Calculated properties

## SiH2(NHtBu)2 adsorbed on bare β-Ga2O3(010), coverage 0.49 per nm², reacted: split into SiC4H11N (on Ga and O) and C4H11N (unbound), 1 Si-H and 1 Si-N bonds opened and 1 N-H bond formed
RPBE-D3//r2SCAN+rVV10 results
remark: not checked against measurements; the surface is metastable, as it has a lower form; other products may be lower
E$_{ads}$ for reactive adsorption from the gas phase (negative if exothermic): -3.43 eV

## Si in Fd$\bar{3}$m, Si_i at the core of the undissociated screw dislocation, Burgers vector 1/2⟨110⟩, line along ⟨110⟩, core structure: glide set, reconstructed with a double period, one defect per 15.4 Å of line
r²SCAN results
remark: this method missed its lab check; may include the metastable core's own relaxation; the clean core has a lower form
defect–dislocation binding energy at E$_F$ = E$_V$ + 0.21 eV, positive for attraction: 2.15 eV
defect–dislocation binding energy at E$_F$ = E$_V$ + 0.57 eV, positive for attraction: 2.67 eV

## α-cristobalite SiO$_2$(101) surface with 4.9 single silanol groups per nm², B atom (in C4H10BO2; bonded to 2 O, and to O of the surface) of the adsorbed product of the step O-H* + B(OEt)3 → O-B(OEt)2* + EtOH, surface coverage 0.61 nm⁻²
PBEsol ΔSCF on r2SCAN+rVV10 geometries results
remark: its lab check passed, but had no case like this; the product may have lower forms
binding energy E$_b$ of the boron 1s level with respect to the vacuum level of the surface without adsorbates (calibrated to one measured line): 198.21 eV

## m-ZrO$_2$, Sr atom occupying a Zr lattice site (SrZr), charge -1, spin 1/2, about C1 symmetry, nucleus: Sr with 7 O at 2.29 to 2.49 Å, part of the defect, 2.38 Å from the atom with the most spin
r2SCAN on HSE06 geometries results
remark: this charge is never the stable one; the sign means little, as η is near 1
⁸⁷Sr quadrupolar coupling constant C$_Q$: 71.7 MHz

## LiNbO3-type LiTaO$_3$, Mn atom occupying a Ta lattice site (MnTa)
r2SCAN with HSE06 band edges results
remark: less sure for a partly filled d or f shell; a charge may not be stable; the host's gap is unsure; this method missed its lab check
(2+/+) double donor level above the valence band: 0.95 eV
(2+/+) double donor level below the conduction band: 4.48 eV
(+/0) donor level above the valence band: 1.15 eV
(+/0) donor level below the conduction band: 4.29 eV
(0/−) acceptor level above the valence band: 1.28 eV
(0/−) acceptor level below the conduction band: 4.16 eV

## HfZrO$_4$ in Pc, W atom occupying a Hf lattice site (WHf), polar orthorhombic phase, Hf and Zr in alternate (001) planes, charge -1, spin 3/2, about C1 symmetry, nucleus: O with 2 Zr at 2.01 to 2.14 Å and 1 W at 2.06 Å, 2.06 Å from the atom with the most spin
PBEsol on HSE06 geometries results
isotropic hyperfine interaction with the oxygen-17 nucleus: -1.05 MHz
anisotropic part b of the ¹⁷O hyperfine interaction (A∥ = a$_{iso}$ + 2b): 1.85 MHz
Voronoi atomic spin population ρ: 0.115 electrons

## C$_2$H$_5$ on Ir(111) with 1.9 hfac nm⁻² preadsorbed, 1.61 nm² cell, hfac: hexafluoroacetylacetonate
rev-vdW-DF2 results
nearest surface Ir distance from adsorbate C: 2.13 Å
r$_{max}$(C–H), adsorbate-internal bonds: 1.11 Å
internal C-C bond length of the adsorbate: 1.51 Å

## AlN, vacancy–vacancy defect pair (VN–VAl), spin magnetic moments of 0 and 1 μB in charge states +2 and +1, respectively
HSE06 + one-dimensional multiphonon theory results
remark: the spin is unsure; may be a broken-symmetry spin state; the carrier moves to other atoms on the way, and a lower barrier may exist; the carrier changes its orbital on the way; such values missed their lab check badly, and real capture can be far faster
σ$_p$ (direct multiphonon, 300 K, q = +1): 6.2e-21 cm²
σ$_p$ (direct multiphonon, 150 K, q = +1): 6.3e-22 cm²
σ$_p$ (direct multiphonon, 450 K, q = +1): 2.2e-20 cm²
hole trapping coefficient at 300 K via direct multiphonon emission, trap charge state +1 prior to capture: 5.8e-14 cm³/s
activation energy of the hole capture cross section near 300 K for charge state +1: 0.08 eV

## an extra Sr atom in amorphous AlN, mean over cells' lowest sites
HSE06 on r2SCAN geometries results
remark: not checked against measurements; a learned potential made the glass; a charge between them is left out, as it didn't stay on the guest
(2+/0) transition level above the valence band: 2.44 eV

## nitrogen substituting for oxygen near the interface of amorphous HfO$_2$ on amorphous InGaZn$_4$O$_7$, mixed Ga/Zn coordination (1 Ga, 2 Zn), 4.0 Å inside a-InGaZn$_4$O$_7$ from interface 2
HSE06 results
remark: one site in one model; this method missed its lab check
a$_{iso}$ (14N, atom with the most spin, q = +2): 31.3 MHz

## MgZn3Se4 in P-43m, Ba on Zn's site, an ordered alloy, with the pure elements as reservoirs
HSE06 results
remark: not checked against measurements
defect formation enthalpy with the Fermi energy at midgap: -0.83 eV
thermodynamically stable charge state at E$_F$ = E$_{VBM}$ + E$_g$/2: 0.00 e
defect formation energy of the +1 charge state for E$_F$ at the valence band edge: -0.87 eV
defect formation energy of the 0 charge state for E$_F$ at the valence band edge: -0.83 eV

## aminated m-HfO$_2$(001) with 3.8 bridging NH$_2$/nm² and 3.8 bridging OH/nm², Hf atom (bonded to 4 Cl, and to O and N of the surface) of intact adsorbed HfCl4, surface coverage 0.95 nm⁻²
PBEsol ΔSCF on r2SCAN+rVV10 geometries results
remark: its lab check passed, but had no case like this; the surface is metastable, as it has a lower form; less sure for a transition metal in a compound
binding energy offset of the hafnium 4f7/2 photoemission peak from the substrate's own peak: 0.76 eV

## bond-breaking attack by two HF on the Si–O bond of the low-k SiOCH model cluster Si(OSiH$_3$)(CH$_3$)$_2$–OSiH$_3$ in water, with 3 extra waters treated explicitly, 1 mol L⁻¹ preassembled etchant, via an associative path other than the lowest path identified
PBE0-D3(BJ)/SMD//B3LYP-D4 results
remark: this method missed its lab check
Gibbs free energy barrier at 25 °C (largest rise from the reactants or any preceding minimum): 85.0 kJ/mol

## gaseous OsO2F2, name: difluorodioxoosmium
binary-encounter-Bethe (BEB) theory on G0W0 levels//ωB97X-D3(BJ) results
remark: not checked against measurements
ionization rate constant K$_{iz}$ for Maxwellian electrons at T$_e$ = 2 eV: 7.2e-17 m³/s
ionization rate constant K$_{iz}$ for Maxwellian electrons at T$_e$ = 3 eV: 8e-16 m³/s
ionization rate constant K$_{iz}$ for Maxwellian electrons at T$_e$ = 5 eV: 7.1e-15 m³/s
ionization rate constant K$_{iz}$ for Maxwellian electrons at T$_e$ = 10 eV: 4.8e-14 m³/s

## wurtzite GaN in P63mc, Li on Ga's site next to interstitial F, net spin 1 μB at charge -2 and 0 μB at charge -3
r2SCAN + one-dimensional multiphonon theory with HSE06 coupling results
remark: the pair isn't bound at some charges; the carrier changes its orbital on the way; from an extrapolated curve; other routes probably dominate; such values missed their lab check badly, and real capture can be far faster
σ$_p$ (direct multiphonon, 300 K, q = -3): 1.7e-17 cm²

## Cu2O in Pn-3m, Cl on O's site next to N on O's site, in its lowest form at each charge
HSE06 results
remark: not checked against measurements
defect relaxation volume for q = 0: 15.4 Å^3
minimum dE_f/dε over defect orientations for biaxial tensile strain in the (001) plane, charge state 0: -64 meV/%
upper bound over defect orientations of the formation energy change per unit tensile biaxial strain in the (001) plane, defect charge 0: -18 meV/%
dE_f/dε for uniaxial stress ∥ [110] (ε > 0 in tension, q = 0, min. over orientations): -29 meV/%
highest slope of formation energy vs. tensile strain among defect orientations, uniaxial stress along [110], charge 0: -2 meV/%